DFT results

O on Mg/Pb/Mg(0001) (ε = -0.5%) by PET-MAD (a learned potential) -> O adsorption energy at 1/4 ML -5.28 eV, O adsorption energy from 1/4 to 1/2 ML -5.77 eV, O adsorption energy from 1/2 to 1 ML -5.96 eV, upright O vibration at 1/4 ML 202 cm⁻¹
O adsorbed on monolayer Pt on Ir/Ta(110) by PET-MAD (a learned potential) -> O adsorption energy at 1/4 ML -2.34 eV, O adsorption energy from 1/4 to 1/2 ML -1.78 eV, O adsorption energy from 1/2 to 1 ML -1.06 eV, upright O vibration at 1/4 ML 392 cm⁻¹
chemisorbed O on 1 ML Fe/Pt(111) by BEEF-vdW (Quantum ESPRESSO) -> O adsorption energy at 1/4 ML -3.62 eV, O adsorption energy from 1/4 to 1/2 ML -2.79 eV, O adsorption energy from 1/2 to 1 ML -1.65 eV, change in work function at 1/4 ML 0.51 eV, upright O vibration at 1/4 ML 404 cm⁻¹
atomic oxygen on the Y(0001) surface by BEEF-vdW (VASP) -> O adsorption energy at 1/4 ML -6.01 eV, change in work function at 1/4 ML 0.18 eV, upright O vibration at 1/4 ML 177 cm⁻¹
oxygen on a monolayer of Ru on Re(0001) at +1.5% strain by PET-MAD (a learned potential) -> O adsorption energy at 1/4 ML -3.73 eV, O adsorption energy from 1/4 to 1/2 ML -3.42 eV, O adsorption energy from 1/2 to 1 ML -2.50 eV, upright O vibration at 1/4 ML 474 cm⁻¹
oxygen chemisorbed on a one-atom-thick tungsten overlayer on titanium on the (110) face of niobium at -2.5 percent strain by PET-MAD (a learned potential) -> O adsorption energy at 1/4 ML -5.40 eV, O adsorption energy from 1/4 to 1/2 ML -5.07 eV, O adsorption energy from 1/2 to 1 ML -4.21 eV, upright O vibration at 1/4 ML 496 cm⁻¹
O on Re/Pt/Re(0001) (ε = -2%) by r2SCAN (our DFT code) -> O adsorption energy at 1/4 ML -3.51 eV, O adsorption energy from 1/4 to 1/2 ML -3.51 eV, O adsorption energy from 1/2 to 1 ML -3.20 eV, upright O vibration at 1/4 ML 541 cm⁻¹
O on Be/Co/Be(0001) (ε = +4.1%) by PET-MAD (a learned potential) -> O adsorption energy at 1/4 ML -5.37 eV, O adsorption energy from 1/4 to 1/2 ML -5.36 eV, O adsorption energy from 1/2 to 1 ML -4.02 eV, upright O vibration at 1/4 ML 492 cm⁻¹